Q: What does r2SCAN give for an O atom (bonded to 1 In and 3 Zn; 3.30 Å from the defect) at interstitial H (charge -1; as a hydroxyl; nearest metals Zn at 2.3 Å, Zn at 2.4 Å, Zn at 2.5 Å, Zn at 2.7 Å and Zn at 2.9 Å) in amorphous oxide of In and Zn in the atomic ratio 1:3 (remark: such values missed their lab check; a learned potential made the glass; it may ionize in a larger cell; metals trap two of the electrons, and in HSE06 such forms are almost never as stable as charge +1; includes a lasting rearrangement of the glass)?
A: The quadrupole coupling C_Q of ¹⁷O is 2.82 MHz and the field-gradient asymmetry η is 0.46.

Q: What does optB88-vdW//rev-vdW-DF2 give for cod adsorbed on Cu(111) (cod: 1,5-cyclooctadiene) (remark: the same calculation in rev-vdW-DF2 missed its lab check)?
A: The adsorption energy (negative if bound) is -0.85 eV and the formation energy (against CH4(g) and H2(g)) is 7.27 eV.

Q: What does PBE0-D3(BJ)//ωB97X-D3(BJ) give for the gas-phase DEA pathway from Sr(O2CH)2 to the fragment anion O2CH⁻ and its neutral counterpart Sr(O2CH) (remark: not checked against measurements)?
A: The thermochemical threshold energy at 0 K is 2.08 eV.

Q: What does r2SCAN give for an In atom (bonded to 5 O at 2.10 to 2.20 Å) in amorphous InGaZnO4 (a-InGaZnO4) (sample 1, generated by quenching, no defect introduced) (remark: such values missed their lab check, which had only other elements; a learned potential made the glass; the sign means little, as η is near 1)?
A: The quadrupole coupling C_Q of ¹¹⁵In is -156 MHz and the field-gradient asymmetry η is 0.91.

Task: estimate the r2SCAN result for In on Mo's site next to a vacancy of Mo in Mo (Im-3m) (in the lowest form on its migration path) (remark: the same calculation in PBEsol missed its lab check).
Answer: relaxation volume -1.9 Å³

Q: What does a collision-limit estimate on ωB97M-V//PBE0-D3(BJ) give for the gas-phase reaction TeMe(OtBu) → TeMe + OtBu (remark: not checked against measurements; spin-orbit coupling is treated only roughly)?
A: The log10 of an upper bound on the high-pressure rate constant in s⁻¹ (200 °C) is -4.8, the log10 of an upper bound on the high-pressure rate constant in s⁻¹ (300 °C) is -0.7 and the log10 of an upper bound on the high-pressure rate constant in s⁻¹ (400 °C) is 2.2.

Q: What does r²SCAN+rVV10 + transition-state theory with a kT/h prefactor give for a threefold-coordinated Si atom with one dangling bond and three N neighbours, near the interface between Si3N4 and the polar faces of GaN (5.1 Å into the amorphous Si3N4 from interface 2, the N face, (000-1), of GaN against Si3N4, total charge 0, reaction: Si• + NH3 → Si-NH2 + H) (remark: one path at one site in one model; the bonds that change differ from those named; the released atom ends up bonded, not free; a carrier stays in the bands, so the reacting atoms have another charge; not checked against measurements)?
A: The log10 of the zero-point-corrected forward rate per second (at 125 °C) is 5.7, the log10 of the zero-point-corrected forward rate per second (at 400 °C) is 8.9, the log10 of the zero-point-corrected reverse rate per second (at 125 °C) is 5.9 and the log10 of the zero-point-corrected reverse rate per second (at 400 °C) is 9.0.

Q: What does HSE06 ΔSCF on r²SCAN+rVV10 geometries give for an O atom (bonded to C and Hf; one of 4 alike) of gaseous tetraisopropoxohafnium (Hf(OiPr)4) (isolated molecule) (remark: its lab check passed, but lacked some of these elements)?
A: The core-level O 1s binding energy (from the vacuum level, calibrated to one measured line) is 536.37 eV and the core-level O 1s binding-energy shift (relative to O bonded to 2 H in gaseous H2O) is -3.53 eV.

Task: estimate the HSE06 on r²SCAN geometries result for an O atom (bonded to 4 In at 2.10 to 2.45 Å) in amorphous In-Ga-Zn oxide (In:Ga:Zn = 10:1:1) (defect-free, quenched sample 4) (remark: such values missed their lab check; a learned potential made the glass).
Answer: quadrupole coupling C_Q of ¹⁷O 2.66 MHz

Q: What does r²SCAN+rVV10 give for the reaction O-SiH3* + O3 → O-SiH2(OOOH)* (oxidant's insertion; following O-H* + SiH3(NiPr2) → O-SiH3* + HNiPr2; the grafted Si is bonded to one O of the surface) on α-cristobalite SiO2(101) terminated by 4.9 non-geminal single silanol groups per nm² (surface cell area 1.63 nm²)?
A: The zero-point correction to the activation barrier (from the adsorbed state) is -0.10 eV, the zero-point correction to the transition-state energy (relative to the separated reactants) is -0.07 eV, the zero-point correction to the adsorption energy before reaction is 0.02 eV and the zero-point correction to the reaction energy (from the separated reactants to the product) is 0.20 eV.

Q: What does PBEsol give for a substitutional Re atom in Ag (Fm-3m, no. 225) (remark: this method missed its lab check)?
A: The relaxation volume is -2.5 Å³, the slope of the formation energy with tensile biaxial strain in the (111) plane is 21 meV/% and the slope of the formation energy with tensile strain under uniaxial stress along [100] is 3 meV/%.

Task: estimate the r²SCAN+rVV10//rev-vdW-DF2 result for the reaction RhCp(CO)2(g) + 5 (CH3)2NNH2(g) → Rh(s) + 5 CH3NCH2(g) + 5 HCN(g) + 2 CO(g) + 15/2 H2(g) (remark: this method missed its lab check, putting depositions too far uphill).
Answer: electronic reaction energy 11.32 eV, reaction free energy with each gas at 1 bar (200 °C) -0.40 eV, reaction free energy with each gas at 1 bar (300 °C) -2.35 eV and reaction free energy with each gas at 1 bar (400 °C) -4.33 eV

Task: estimate the PBE0-D3(BJ)//ωB97X-D3(BJ) result for the gas-phase ion-pair formation e⁻ + In(OH2) → In⁻ + H2O⁺ + e⁻ (remark: not checked against measurements; an atom's spin-orbit lowering may be too small).
Answer: thermochemical threshold energy at 0 K 12.16 eV

Task: estimate the rev-vdW-DF2 result for a 5-atom Cu cluster on bare wurtzite ZnO(10-10) (unreacted with the surface) (remark: the same calculation in r2SCAN+rVV10 missed its lab check).
Answer: energy of the heaped or upright form less the flat-lying form 0.35 eV

Q: What does CCSD(T)//ωB97X-D3(BJ) give for the formation of the CF2Br⁺/I⁻ ion pair in electron collisions with free CF2BrI molecules (remark: not checked against measurements)?
A: The thermochemical threshold energy at 0 K is 7.46 eV.

Q: What does r²SCAN+rVV10//rev-vdW-DF2 give for the reaction Al(CH3)(Cp)* → Al(CH3)* + (Cp)* on Al/Rh-terminated RhAl(110) (remark: this method puts whole depositions too far uphill)?
A: The reaction energy (each species adsorbed separately) is 0.10 eV.

Q: What does r2SCAN give for an O atom (bonded to 4 In; 3.18 Å from the defect) at an O vacancy holding two H (charge 0; as two H on metals; the missing O was bonded to 4 In; nearest metals In at 2.1 Å, In at 2.4 Å, In at 2.7 Å, In at 2.8 Å and In at 3.5 Å) in amorphous In2O3 (a-In2O3) (remark: not checked against measurements; a learned potential made the glass; includes a lasting rearrangement of the glass; with the core hole its sign may differ)?
A: The initial-state O 1s binding-energy shift (relative to its element's mean in the defect-free film) is 0.24 eV and the initial-state O 1s binding-energy shift (relative to the same atom without the defect) is 0.14 eV.

Task: estimate the ωB97X-D3(BJ) result for the gas-phase reaction Hf(CH3O)(MeCp)2(CH3) + Si(NH2)4 → Hf(NHSi(NH2)3)(MeCp)2(CH3) + CH3OH (second reactant: a molecular model of an amino group; surface modeled: silicon nitride).
Answer: reaction entropy at 298 K and 1 bar -16.4 J/(mol K) and zero-point contribution to the reaction enthalpy -0.1 kJ/mol

Q: What does transition-state theory on r²SCAN+rVV10 give for tris(dimethylamino)silane adsorbed on bare W(110) (1.13 nm² cell, gas at 10 Pa)?
A: The log10 of the equilibrium fractional coverage by the intact molecule, ignoring reactions (250 °C) is 0.0.

Q: What does r²SCAN+rVV10 give for cobalt-doped ZrO2 in the polar Pca2_1 phase, Co on 6.25% of cation sites with compensating V_O on 3.12% of O sites (mechanically free, single Zr30Co2O62 SQS, monodomain, long axis as 1, polarization as 3, sign of P taken from the fluorite reference) (remark: not checked against measurements)?
A: The piezoelectric constant d33 is -1.7 pm/V, the piezoelectric constant d31 is -2.1 pm/V, the piezoelectric constant d32 is -3.8 pm/V, the piezoelectric constant d15 is -2.9 pm/V, the piezoelectric constant d24 is 8.5 pm/V and the piezoelectric constant d33,f of a clamped film (along c) is -3.59 pm/V.

Task: estimate the HISS result for an O vacancy near the interface of amorphous HfO2 on amorphous In3GaZn2O8 (2.0 Å into the amorphous In3GaZn2O8 from interface 2, total charge +2, reaction: H in the O vacancy + H on a nearby anion → the vacancy + H2) (remark: one path at one site in one model; not checked against measurements).
Answer: forward barrier 1.36 eV, reverse barrier 0.29 eV and reaction energy (final less initial state) 1.07 eV

Q: What does PBE0-D3(BJ) give for gaseous ZnMe(CH2Ph)?
A: The dipole moment is 1.00 D, the HOMO energy is -6.15 eV, the calculated HOMO-LUMO gap is 5.70 eV, the zero-point energy is 402.3 kJ/mol, the standard entropy at 298 K is 419 J/(mol K) and the harmonic wavenumber of the strongest infrared band is 718 cm-1.

Q: What does DD-PBE0 give for Cl_i in a-In-Ga-Zn-O (In:Ga:Zn = 3:1:1) (site where it relaxes to chloride at q = -1, with Cl–In bonds of 2.62 and 2.80 Å, Fermi level at the CBM, referenced to ½Cl2) (remark: a learned potential made the glass; not checked against measurements; one site in one model)?
A: The formation energy (charge -1) is -0.71 eV.

Q: What does r²SCAN+rVV10 give for a surface Ru atom (bonded to O and 9 Ru, and to Sn of the adsorbate; 1.1 Å below the adsorbate-free surface's top heavy atom; one of 2 alike) beside reacted Sn(NMe2)4 (split into C6H18N3Sn (on Ru) and C2H6N (on Ru)) on (0001) face of ruthenium with 25% of its hcp hollows filled by oxygen in a 2×2 superstructure (coverage = 0.99/nm2) (remark: other products may be lower)?
A: The bond length Ru-O is 2.04 Å, the shortest bond length Ru-Ru is 2.60 Å, the longest bond length Ru-Ru is 2.84 Å and the bond length Ru-Sn (to the adsorbate) is 2.70 Å.

Task: estimate the ωB97M-V/SMD//B3LYP-D4 result for the aqueous cleavage of the Si-O bond of Si(OSiH3)(OH)2-OSiH3 (a cluster model of SiO2) by water (helped by F⁻) (3 further explicit waters, etchant at 1 mol/L, associative path) (remark: this method missed its lab check).
Answer: Gibbs energy barrier at 25 °C (largest rise from the reactants or any minimum reached first) 68.7 kJ/mol, log10 of the Eyring rate per bond in s⁻¹ (25 °C, 1 mol/L of etchant) 0.8 and log10 of the second-order Eyring rate constant per bond in L mol⁻¹ s⁻¹ (25 °C, dilute limit) 0.8

Q: What does LDA give for Sr/Zr co-substituted wurtzite GaN with cation-site fractions of 25% Sr and 25% Zr (unstressed single-domain crystal, disorder represented by a single Ga24Sr12Zr12N48 quasirandom cell) (remark: not checked against measurements)?
A: The elastic constant C11 is 180 GPa, the elastic constant C12 is 107 GPa, the elastic constant C13 is 90 GPa, the elastic constant C33 is 155 GPa and the elastic constant C44 is 51 GPa.

Q: What does B2GP-PLYP-D3(BJ)//ωB97X-D3(BJ) give for the gas-phase dissociative ionization e⁻ + MoMeCl5 → MoCl5⁺ + CH3 + 2 e⁻ (remark: not checked against measurements)?
A: The thermochemical threshold energy at 0 K is 9.49 eV.

Q: What does r2SCAN give for dissolved Al in Ti (P63/mmc) (remark: this method missed its lab check on differences between solutes)?
A: The equilibrium activation energy of diffusion by vacancies, from its most stable site is 3.28 eV.

Task: estimate the HSE06+D3(BJ) + transition-state theory with a kT/h prefactor result for an O vacancy near the interface between amorphous Al2O3 and monolayer MoS2, Al2O3 on top (1.5 Å into the amorphous Al2O3 from interface 1, total charge +1, reaction: H in the O vacancy → the vacancy + H on a nearby anion) (remark: one path at one site in one model; may include a change elsewhere in the stack; not checked against measurements).
Answer: log10 of the zero-point-corrected forward rate per second (at 125 °C) -20.7, log10 of the zero-point-corrected forward rate per second (at 400 °C) -6.8, log10 of the zero-point-corrected reverse rate per second (at 125 °C) -3.4 and log10 of the zero-point-corrected reverse rate per second (at 400 °C) 3.5

Q: What does r2SCAN give for an O atom (bonded to 2 In, 1 Ga and 1 Zn; 2.36 Å from the defect) at interstitial H (charge -1; as H on metal; nearest metals In at 1.8 Å, In at 2.1 Å, Zn at 2.2 Å, Zn at 2.8 Å and Ga at 3.0 Å) in amorphous oxide with a metal composition of In:Ga:Zn = 4:1:1 (remark: not checked against measurements; a learned potential made the glass; the structure isn't a minimum in HSE06; usually not the lowest form at this charge; without the cell's charged background, about 0.2 eV higher per unit of positive charge; with the core hole its sign may differ)?
A: The initial-state O 1s binding-energy shift (relative to its element's mean in the defect-free film) is 0.14 eV and the initial-state O 1s binding-energy shift (relative to the same atom without the defect) is -0.03 eV.

Task: estimate the r²SCAN+rVV10 with HSE06 band edges result for a Be dopant on a W site in 2H-WSe2 (remark: a further charge may be stable).
Answer: highest stable charge 0.00 e

Q: What does r²SCAN-D4//PBE0-D3(BJ) give for the gas-phase reaction TaCl4Br → TaCl3Br + Cl?
A: The bond dissociation enthalpy at 298 K is 361.9 kJ/mol.